Computed values

Formula; Space group; Functional; ΔH_f [eV per atom]
orthorhombic BaZrSi2O7; Imma; DFT-PBE; -2.60
trigonal CuGaOTe; P3m1; MACE-MPA-0 (machine-learned potential); -0.57